Calculated properties

crystal	symmetry	case	method	remark	surface energy [J/m2]
Mn3Si2Se6 (10-10)	P-31c, trigonal	-	r²SCAN	-	0.4
Th3TlC2 (10-10)	P63/mmc, hexagonal	-	GGA-PBEsol	perhaps lowered by a distortion	1.1
Ba8Bi4O17	Cm	(001) surface	r²SCAN	may be polar	0.8
Cs2LiBiF6	Fm-3m	(331) surface	r²SCAN	-	0.3